First-principles data

H interstitial adjacent to the In-terminated InAs(001)/Al₂O₃ interface, 7.1 Å into the InAs from interface 1, the upper cation-terminated (001) face of InAs against Al2O3, bonded to 1 As at charge +1, bonded to 1 In at charge -1 / DFT-HSE06 (remark: one site in one model; one charge is only metastable; its depth differs with its charge; this method missed its lab check) / transition level above valence band of InAs (+1/-1): 0.91 eV / transition level below conduction band of InAs (+1/-1): -0.66 eV / transition level above valence band of amorphous Al2O3 (+1/-1): 3.28 eV / transition level below conduction band of amorphous Al2O3 (+1/-1): 2.16 eV / transition level above valence band of InAs (0/-1): 0.48 eV / transition level below conduction band of InAs (0/-1): -0.24 eV